DFT results

[r2SCAN-D4//ωB97X-D3(BJ)] gas-phase dissociative ionization e⁻ + Ti(NMe2)2(OH) → Ti(NMe2)(OH) + NMe2⁺ + 2 e⁻ (remark: not checked against measurements; a ground state's spin is unsure; the ion is taken intact, though it has a lower isomer): thermochemical threshold energy at 0 K = 12.07 eV
[ωB97M-V//ωB97X-D3(BJ)] the gas-phase ion-pair formation e⁻ + Mo(C4H6)(CO) → Mo(C4H6)⁻ + CO⁺ + e⁻, ligand: butadiene (remark: not checked against measurements; a ground state's spin is unsure): thermochemical threshold energy at 0 K = 15.56 eV
[ωB97M-V//ωB97X-D3(BJ)] gas-phase electron-impact ion-pair formation H2NCH2CH2NH2 + e⁻ → CH2NH2⁺ + CH2NH2⁻ + e⁻, parent molecule: ethylenediamine (remark: not checked against measurements): thermochemical threshold energy at 0 K = 9.93 eV
[ωB97M-V//ωB97X-D3(BJ)] gas-phase dissociative ionization e⁻ + SnH3(OiPr) → SnH2(OiPr)⁺ + H + 2 e⁻ (remark: not checked against measurements): thermochemical threshold energy at 0 K = 10.24 eV
[r2SCAN-D4//ωB97X-D3(BJ)] gas-phase dissociative ionization e⁻ + BHMeCl → BHCl⁺ + CH3 + 2 e⁻ (remark: not checked against measurements): thermochemical threshold energy at 0 K = 11.95 eV
[r2SCAN-D4//ωB97X-D3(BJ)] the gas-phase dissociative ionization e⁻ + Nb(OEt)3 → Nb(OEt)2 + OEt⁺ (rearranged) + 2 e⁻ (remark: not checked against measurements): thermochemical threshold energy at 0 K = 10.24 eV
[PBE0-D3(BJ)//ωB97X-D3(BJ)] gas-phase dissociative ionization e⁻ + SnMe3(SiH3) → SnMe2(SiH3) + CH3⁺ + 2 e⁻ (remark: not checked against measurements): thermochemical threshold energy at 0 K = 12.80 eV
[r2SCAN-D4//ωB97X-D3(BJ)] gas-phase dissociative ionization e⁻ + GaMe(nPr) → Ga(nPr)⁺ + CH3 + 2 e⁻ (remark: not checked against measurements): thermochemical threshold energy at 0 K = 8.63 eV
[PBE0-D3(BJ)//ωB97X-D3(BJ)] gas-phase dissociative ionization e⁻ + InEt(hmds) → In(hmds) + C2H5⁺ + 2 e⁻, hmds: bis(trimethylsilyl)amido (remark: not checked against measurements): thermochemical threshold energy at 0 K = 8.70 eV
[CCSD(T)//ωB97X-D3(BJ)] dissociative attachment process e + Si2H3 → H + SiHSiH⁻ in the gas phase, parent molecule: disilenyl radical (remark: not checked against measurements): thermochemical threshold energy at 0 K = 1.01 eV
[r2SCAN-D4//ωB97X-D3(BJ)] NiPr2⁻ formation via Si atom loss upon electron attachment to gas-phase Si(NiPr2) (remark: not checked against measurements): thermochemical threshold energy at 0 K = 3.08 eV
[CCSD(T)//ωB97X-D3(BJ)] the gas-phase dissociative electron attachment e⁻ + MoHCl → MoCl + H⁻ (remark: not checked against measurements): thermochemical threshold energy at 0 K = 1.73 eV
[CCSD(T)//ωB97X-D3(BJ)] the gas-phase dissociative electron attachment e⁻ + GaMe2(OiPr) → GaMe2 + OiPr⁻ (remark: not checked against measurements): thermochemical threshold energy at 0 K = 2.49 eV
[r2SCAN-D4//ωB97X-D3(BJ)] gas-phase ion-pair formation e⁻ + SnMe3(dmae) → SnMe3⁻ + dmae⁺ (rearranged) + e⁻, dmae: 2-dimethylaminoethoxo (remark: not checked against measurements): thermochemical threshold energy at 0 K = 6.89 eV
[r2SCAN-D4//ωB97X-D3(BJ)] dissociative attachment process e + BFBr2 → F + BBr2⁻ in the gas phase (remark: not checked against measurements): thermochemical threshold energy at 0 K = 5.46 eV
[ωB97M-V//ωB97X-D3(BJ)] gas-phase dissociative ionization e⁻ + Co(allyl)(CO) → Co(allyl)⁺ + CO + 2 e⁻ (remark: not checked against measurements; spin-contaminated): thermochemical threshold energy at 0 K = 8.28 eV
[B2GP-PLYP-D3(BJ)//ωB97X-D3(BJ)] gas-phase dissociative ionization e⁻ + Al(acac)2 → Al(acac)⁺ + acac + 2 e⁻, acac: acetylacetonato (remark: not checked against measurements): thermochemical threshold energy at 0 K = 11.49 eV
[B2GP-PLYP-D3(BJ)//ωB97X-D3(BJ)] electron-impact dissociative attachment of WCl2(NH2) gas forming WCl(NH2) and Cl⁻ (remark: not checked against measurements; a ground state's spin is unsure): thermochemical threshold energy at 0 K = 1.16 eV
[r2SCAN-D4//ωB97X-D3(BJ)] gas-phase dissociative electron attachment e⁻ + BCl2(NEtMe) → BCl2⁻ + NEtMe (remark: not checked against measurements): thermochemical threshold energy at 0 K = 3.84 eV
[CCSD(T)//ωB97X-D3(BJ)] gas-phase dissociative electron attachment e⁻ + SiCl2(OMe) → SiCl2⁻ + OCH3 (remark: not checked against measurements): thermochemical threshold energy at 0 K = 1.90 eV
[ωB97M-V//ωB97X-D3(BJ)] the gas-phase dissociative ionization e⁻ + Ge(SH)3 → Ge(SH)2⁺ + SH + 2 e⁻ (remark: not checked against measurements): thermochemical threshold energy at 0 K = 10.24 eV
[ωB97M-V//ωB97X-D3(BJ)] gas-phase dissociative ionization e⁻ + SbCl2(OEt) → SbCl(OEt) + Cl⁺ + 2 e⁻ (remark: not checked against measurements): thermochemical threshold energy at 0 K = 16.53 eV
[B2GP-PLYP-D3(BJ)//ωB97X-D3(BJ)] gas-phase EI fragmentation pathway WSF2 + e⁻ → WF2 + S⁺ + 2e⁻ (remark: not checked against measurements; a ground state's spin is unsure): thermochemical threshold energy at 0 K = 15.74 eV
[r2SCAN-D4//ωB97X-D3(BJ)] gas-phase dissociative ionization e⁻ + PMe2(NHMe) → PMe(NHMe) + CH3⁺ + 2 e⁻ (remark: not checked against measurements): thermochemical threshold energy at 0 K = 12.79 eV